Computed values

r²SCAN+D3 run on PH2Cl3 (R-3, rhombohedral) finished: E_form = -0.5 eV atom⁻¹
GGA-PBE run on YMnGa (P4/nmm) finished: largest local moment = 3.14 μB, μ_0M_s = 0.00 T, absolute spin polarisation at the Fermi level = 0.0 %, ferromagnetic stabilization energy relative to the lowest competing magnetic order = -75 meV per magnetic atom